DFT results

Q: What does LAK on r²SCAN geometries give for an O atom (bonded to 1 In, 1 Ga and 1 Zn; 3.60 Å from the defect) at an O vacancy holding one H (charge -1; as H on metal; the missing O was bonded to 1 In, 2 Ga and 1 Zn; nearest metals Zn at 1.8 Å, Ga at 2.2 Å, Ga at 2.4 Å, In at 2.5 Å and Ga at 2.9 Å) in InGaZnO₄ in the amorphous phase (remark: such values missed their lab check; a learned potential made the glass; it may ionize in a larger cell; metals trap two of the electrons, and in HSE06 such forms are almost never as stable as charge +1; includes a lasting rearrangement of the glass)?
A: The oxygen-17 quadrupolar coupling C_Q is 5.51 MHz.

Q: What does ωB97X-D3(BJ) give for the product-side complex on the gas-phase abstraction pathway from VCl₄ + H to VCl₃ + HCl (multiplicity = 3)?
A: The ΔS(298 K, 1 bar) relative to separated reactants is -74.9 J/(mol K), the net Hirshfeld charge on the first reactant moiety is -0.17 e and the Nα − Nβ on the first reactant fragment is 1.99.

Q: What does PBE0-D3(BJ)//ωB97M-V give for the gas-phase reaction Mg(iPr-amd)2 + H2O → Mg(OH)(iPr-amd) + HiPr-amd (iPr-amd: N,N'-diisopropylacetamidinato) (remark: not checked against measurements; the saddle lies below the separated products; the reactants first form a complex; a lower saddle may have been missed; the barrier from the reactants' complex may be much higher)?
A: The HTS − ΣH(separated reactants) at 298 K, one step is -46.2 kJ/mol.

Q: What does transition-state theory on rev-vdW-DF2//r²SCAN+rVV10 give for the reaction [C5H9O2]* + MoO2Cl2 → Cl* + [C5H9O2]MoO2Cl at a full inhibitor layer of pivalic acid (bound by tBuCOOH + NH2* → C5H9O2* + NH3; 3.4 per nm²) on NH₂/NH-terminated amorphous Si₃N₄ (4.3 NH₂/nm², 4.3 NH/nm²) (supercell area 1.16 nm², p_gas = 10 Pa) (remark: not checked against measurements; a higher saddle may lie on the way; an unconfirmed saddle; its edge-sharing tetrahedra may be unusually reactive; one patch of a glass that a learned potential made; the by-product is still bonded; the slab has a lower form; with estimated vibrations)?
A: The log₁₀ of the net reaction rate per surface site (s⁻¹) at 250 °C, side reactions ignored is -20.9, the log₁₀ of the net reaction rate per surface site (s⁻¹) at 400 °C, side reactions ignored is -16.3 and the log₁₀ of the net reaction rate per surface site (s⁻¹) at 550 °C, side reactions ignored is -13.4.

Q: What does ωB97M-V//ωB97X-D3(BJ) give for the gas-phase dissociation AlMe3(SMe2)⁻ (in loosely held pieces) → AlMe3⁻ + Me2S (remark: not checked against measurements)?
A: The ΔE of dissociation at 0 K is 1.19 eV.

Q: What does r²SCAN+rVV10 give for Nb on free-standing graphene with a quadruple vacancy formed by removing one C and its three nearest neighbours (relaxed adsorption geometry)?
A: The Bader effective charge of Nb, positive for electron loss is 1.67 e and the distance of closest approach between Nb and C atoms is 2.12 Å.

Task: estimate the HSE06 on r²SCAN geometries result for an In atom (bonded to 5 O; 3.86 Å from the defect) at interstitial H (charge -1; as H on metal; nearest metals In at 1.9 Å, Zn at 2.0 Å, In at 2.0 Å, Ga at 3.2 Å and In at 3.5 Å) in amorphous indium gallium zinc oxide with an atomic ratio of In:Ga:Zn = 4:1:1 (remark: such values missed their lab check, which had only other elements; a learned potential made the glass; usually not the lowest form at this charge).
Answer: C_Q(¹¹⁵In) 113 MHz

Task: estimate the ωB97X-D3(BJ) result for the gas-phase reaction HF + Si(NH2)(OSiH3)3 → NH3 + SiF(OSiH3)3 (second reactant: a molecular model of an amino group on oxide; surface modeled: silicon oxynitride).
Answer: d(H–N) of the new bond in the first product 1.01 Å, Mayer bond order of the new H-N bond in the first product 1.00, r_Si–F (new bond in product 2) 1.58 Å, Si-F Mayer BO (bond formed, product 2) 1.22 and Hirshfeld charge of the reaction-site Si atom in the second product 0.63 e

Q: What does PBEsol ΔSCF on r²SCAN+rVV10 geometries give for an O atom (in MoO2; bonded to Mo, and to Rh of the surface) of the adsorbed product of the step MoO2Cl* → MoO2* + Cl* (earlier: MoO2Cl2 dissociates at its bond to Cl) on adsorbate-free Rh(111) (θ = 1.01 nm⁻²) (remark: not checked against measurements; the product may have lower forms)?
A: The O 1s core-level shift (CLS) from O bound to Mo in gas-phase MoO₂Cl₂ after conversion to the vacuum scale by adding the adsorbate-free surface's work function is -3.51 eV.

Q: What does harmonic transition-state theory on r²SCAN+rVV10//rev-vdW-DF2 give for the elementary step MoN(CO)* + * → MoN* + CO* on Mo(110) (remark: the same calculation in rev-vdW-DF2 missed its lab check on barriers; the saddle is mainly another motion than the bond's breaking)?
A: The log10(kf/s⁻¹) at 200 °C is 7.1, the log10(kf/s⁻¹) at 300 °C is 8.3, the log10(kf/s⁻¹) at 400 °C is 8.9 and the log10(k_rev/s⁻¹) at 300 °C, per site at unit coverages is 13.0.

Q: What does optB88-vdW//rev-vdW-DF2 give for the surface reaction SiFN(CH₃)₂* → SiN(CH₃)₂* + F* on the Si-terminated IrSi(011) surface (axes b < a < c) (remark: the same calculation in rev-vdW-DF2 missed its lab check)?
A: The Ea from the adsorbed reactant is 0.90 eV.

Task: estimate the harmonic transition-state theory on rev-vdW-DF2 result for the reaction CH3NHCCH2* → CH2CNHCH2* + H* on Ru(0001) (remark: this method missed its lab check on barriers).
Answer: log10(kf/s⁻¹) at 200 °C 6.8, log10(kf/s⁻¹) at 300 °C 7.8, log10(kf/s⁻¹) at 400 °C 8.6 and log10(k_rev/s⁻¹) at 300 °C, per site at unit coverages 5.3

Task: estimate the r²SCAN result for an In atom (neighbours O at 2.13, 2.16, 2.22, 2.26 and 2.36 Å; nearest metal Zn at 3.09 Å; 2.0 Å from the defect) with the most spin in its sphere at an O vacancy (charge +1; the missing O was bonded to 1 In and 2 Zn; nearest metals In at 2.0 Å, Zn at 2.1 Å, Zn at 2.2 Å, In at 3.3 Å and Ga at 3.5 Å) in amorphous indium gallium zinc oxide with an atomic ratio of In:Ga:Zn = 3:1:2 (remark: not checked against measurements; a learned potential made the glass; this method's Ga and In couplings were 30 to 70% too small in two measured radicals; the isotropic part lacks core polarization; this form is never the stable one in HSE06).
Answer: A_iso(¹¹⁵In) 2747 MHz, weakest principal hyperfine coupling to the indium-115 nucleus 2676 MHz, ¹¹⁵In A-tensor principal value (middle by absolute value) 2679 MHz and principal hyperfine parameter Aii of ¹¹⁵In (largest in magnitude) 2884 MHz

Q: What does PBEsol at r²SCAN's lattice give for the F_O-V_Si associate in alpha-quartz SiO₂ (charge -3, C1 symmetry, local vibrational mode: the only one found about its light atoms, mainly a stretch of Si-F, in a phonon gap) (remark: its lab check passed, but had no case like this; further local modes may be missing)?
A: The harmonic vibrational wavenumber is 943 1/cm.

Q: What does r²SCAN give for diffusion of nickel-site zirconium via nickel vacancies in MnP-type NiSi (space group Pnma) (path: the lowest for long-range travel along one line) (remark: not checked against measurements)?
A: The Em is 2.22 eV.

Q: What does r²SCAN on rescaled PBEsol geometries give for a suspended (111)-oriented film, 1.4 nm in thickness, of Co (space group Fm3̄m) (7 monolayers) (remark: not checked against measurements)?
A: The excess energy with respect to bulk at 0 K is 0.227 eV per atom and the effective surface energy γ_eff at 0 K (excess energy per nominal area) is 2.38 J/m^2.

Q: What does r²SCAN give for Σ3 [11̄0] asymmetric tilt grain boundary with (557̄)/(1̄1̄3) boundary planes in fcc Ag (remark: this method missed its lab check; may depend on the cell's size)?
A: The grain boundary energy per unit area is 0.374 J/m^2 and the excess volume normalized by grain boundary area is 0.22 Å.

Q: What does r²SCAN give for HfN (space group Fm3̄m)?
A: The Bader charge of Hf (on the site beside 6 N) is 1.97 e and the Bader charge of N (on the site beside 6 Hf) is -1.97 e.

Task: estimate the r²SCAN+rVV10 result for the reaction Mg-O + HF → Mg-F + H-O of one molecule with one Mg-O bond in amorphous MgSiO3 (at one 2.03 Å bond picked as typical, with the attacked Mg bonded to 5 O, and the leaving O to 1 Si and 2 Mg at angles of 121° and 124° to the bond) (remark: a learned potential made the glass; the molecule falls apart with no barrier; the attacked bond doesn't fully break).
Answer: theoretical Eg (supercell, Γ, product state) 4.37 eV

Q: What does PBEsol give for fluorite-type Ga₂Au (remark: not checked against measurements)?
A: The product of bulk resistivity and electron mean free path, ρ₀λ, for constant mean free path is 10.2 ×10⁻¹⁶ Ω m².

Task: estimate the RPBE//rev-vdW-DF2 result for the reaction N(CH3)2* + N2H4* → HN(CH3)2* + NH2NH* on Mo/N-terminated β-Mo2N(001) (remark: not checked against measurements).
Answer: reaction energy E_rxn, non-interacting separate adsorbates -0.66 eV

Task: estimate the BEEF-vdW on rev-vdW-DF2 geometries result for an ordered monolayer of the carboxylic acid C7H6O2 (R-COOH → RCOO* + H*, R = phenyl, H* on a surface anion) on clean α-Al₂O₃(0001) surface (remark: this kind of calculation missed its lab check).
Answer: optimal packing density among 2.56, 3.41 and 5.11 (lowest energy per molecule) 3.41 molecules/nm²

Task: estimate the r²SCAN ΔSCF on r²SCAN+rVV10 geometries result for a surface O atom (bonded to Si, and to Hf of the adsorbate; 0.1 Å above the adsorbate-free surface's top heavy atom) beside reacted Hf(NMe2)4 (turned into C8H25HfN4 (with H from the slab, on O)) on 4H-SiC(0001):OH (all top Si atoms singly terminated) (θ = 1.02 nm⁻²) (remark: its lab check passed, but had no case like this; an idealized termination; other products may be lower).
Answer: O 1s binding energy (referenced to the vacuum level of the adsorbate-free surface, calibrated to one measured line) 534.72 eV

Task: estimate the HSE06 on r²SCAN+rVV10 geometries result for zinc blende GaN with Si on 6.25% of the cation sites and compensating vacancies on 2.08% of the cation sites (stress-free, one quasi-random Ga44Si3N48 cell) (remark: not checked against measurements).
Answer: total energy relative to the wurtzite structure 25.3 meV per formula unit

Task: estimate the r²SCAN result for a suspended (100)-oriented film, 0.24 nm in thickness, of AlPt (space group P2₁3) (2 atomic layers, both surfaces Al/Pt-terminated and cleaved 0.92 Å above the next Al/Pt layer).
Answer: interplanar spacing after geometry optimisation (planes 1 and 2 from the top, negative owing to their interchange) -0.001 Å

Q: What does transition-state theory with Eckart tunneling on PBE0-D3(BJ)//ωB97X-D3(BJ) give for the gas-phase silylation Rh(CH2CHCH2)3 + SiHCl3 → Rh(CH2CHCH2)2(SiCl3) + CH3CHCH2 (remark: not checked against measurements)?
A: The log₁₀[k∞(100 °C)/(cm³ molec⁻¹ s⁻¹)] is -17.7, the log₁₀[k∞(200 °C)/(cm³ molec⁻¹ s⁻¹)] is -17.2, the log₁₀[k∞(300 °C)/(cm³ molec⁻¹ s⁻¹)] is -16.9 and the log₁₀[k∞(400 °C)/(cm³ molec⁻¹ s⁻¹)] is -16.6.

Q: What does r²SCAN+rVV10//rev-vdW-DF2 give for the elementary step TiHI₃(ads) + H(ads) → TiI₃(ads) + H₂(ads) on the Al-terminated (110) surface of Al₃Ti (remark: this method puts whole depositions too far uphill)?
A: The reaction energy E_rxn, non-interacting separate adsorbates is 0.51 eV.

Task: estimate the rev-vdW-DF2 result for the reaction AlH2(Cp)* → AlH2* + (Cp)* on Al/Ni-terminated NiAl(110) (remark: this method puts whole depositions too far uphill).
Answer: reaction energy E_rxn, non-interacting separate adsorbates 0.24 eV

Q: What does PBEsol ΔSCF on r²SCAN geometries give for the Sn_Hf-Nᵢ associate in monoclinic HfO₂ (charge +3, atom: N with 3 O at 1.39 to 1.43 Å, 1 Sn at 2.29 Å and 2 Hf at 2.81 to 2.85 Å, part of the defect) (remark: such values missed their lab check)?
A: The N 1s core-level binding energy shift relative to substitutional N on the O site in charge state -1 is 9.40 eV.

Task: estimate the ωB97M-V//r²SCAN+rVV10 result for the reaction Zr(py)* + 4 F* → Zr vacancy + ZrF4(py)(g) (py = pyridine) at a top Zr atom (originally bonded to already come out onto the surface, 6.4 Å from its site, and has 6 F) on fluorinated monoclinic ZrO2(-111), with 18.0 F per nm² (in a rebuilt form of the surface, 1.33 nm² cell) (remark: not checked against measurements; includes a rearrangement of the surface; the surface has many rebuilt forms, and lower ones may exist; the surface is metastable, as it has a lower form).
Answer: desorption energy of the etching product 3.23 eV

Q: What does rev-vdW-DF2 give for S in place of one Cu atom in the top plane of the Cu(110) surface (remark: this method missed its lab check on pure metals; metastable, as the impurity lies lower away from the site)?
A: The S-for-Cu substitutional energy with μ(S) = E(H₂S, gas) − E(H₂, gas) and μ(Cu) = E(solid Cu) per atom is -1.21 eV and the seg. energy (ref. like site at depth 3.7 Å, negative favors this site) is -1.77 eV.

Q: What does harmonic transition-state theory on RPBE//rev-vdW-DF2 give for splitting of Al(C₂H₅)(CH₃)* into Al(C₂H₅)* and CH₃* on Al-terminated γ-TiAl(110) (remark: no saddle, as the path falls straight to the products; a reactant or product has no intact minimum)?
A: The log10(k_rev/s⁻¹) at 300 °C, per site at unit coverages is 10.0.